Simulation summary

| crystal | space group | system | method | remark | isotropic ²⁹Si hyperfine parameter A<sub>iso</sub> [MHz] | anisotropic ²⁹Si hyperfine constant b (A∥ = a + 2b) [MHz] |
|---|---|---|---|---|---|---|
| Si | - | (Si<sub>i</sub> + Bi<sub>Si</sub>) complex, charge 0, spin 1/2, about Cs symmetry, nucleus: Si with 4 Si at 2.33 to 2.37 Å, 5.27 Å from the atom with the most spin, mean of 2 alike | r²SCAN on HSE06 geometries | the isotropic part lacks core polarization | -23.2 | -1.57 |
| 3C-SiC | - | Be<sub>Si</sub> center, 3C polytype, charge 0, spin 1, about C2v symmetry, nucleus: Si with 4 C at 1.86 to 1.89 Å, 3.66 Å from the atom with the most spin, mean of 2 alike | DD-PBE0 on HSE06 geometries | the isotropic part lacks core polarization | 3.31 | -0.27 |
| zircon-type HfSiO<sub>4</sub> | - | (H<sub>i</sub> + Si<sub>Hf</sub>) complex, charge 0, spin 1/2, about C1 symmetry, nucleus: Si with 3 O at 1.68 to 1.74 Å, part of the defect and with the most spin | r²SCAN on HSE06 geometries | this charge is never the stable one; the isotropic part lacks core polarization | -2031 | -56.9 |
| β-Si<sub>3</sub>N<sub>4</sub> | - | (Si<sub>N</sub> + Si<sub>N</sub>) complex, charge +1, spin 1/2, on the N site with 3 Si at a mean 1.73 Å and the N site with 3 Si at a mean 1.73 Å, about C3 symmetry, nucleus: Si with 4 Si at 2.20 to 2.43 Å, part of the defect and with the most spin | r²SCAN on HSE06 geometries | this charge is never the stable one; the isotropic part lacks core polarization | -56.5 | -42.2 |
| ZrSiO<sub>4</sub> | I4<sub>1</sub>/amd | (V<sub>Zr</sub> + P<sub>Si</sub>) complex, charge 0, spin 1/2, about C1 symmetry, nucleus: Si with 4 O at 1.60 to 1.70 Å, 1.7 Å from the atom with the most spin | r²SCAN on HSE06 geometries | this charge is never the stable one; the isotropic part lacks core polarization | 34.2 | -0.89 |
| zinc-blende SiGe | - | Mn<sub>i</sub> center, an ordered alloy, charge +2, spin 5/2, about Td symmetry, nucleus: Si with 4 Ge at 2.40 Å, 4.63 Å from the atom with the most spin, mean of 12 alike | HSE06 | the isotropic part lacks core polarization | -1.14 | -0.24 |
| low quartz (SiO<sub>2</sub>) | - | (S<sub>O</sub> + Hf<sub>Si</sub>) complex, charge -1, spin 1/2, about C1 symmetry, nucleus: Si with 4 O at 1.60 to 1.62 Å, 4.89 Å from the atom with the most spin | DD-PBE0 on HSE06 geometries | this charge is never the stable one; the isotropic part lacks core polarization | -34.3 | -1.71 |